[DFT (r2SCAN)] Co3Mg on top of amorphous ZrO2 (remark: a learned potential made the glass): work function of the parted electrode = 3.495 eV, unrelaxed work of separation = 2.445 J/m²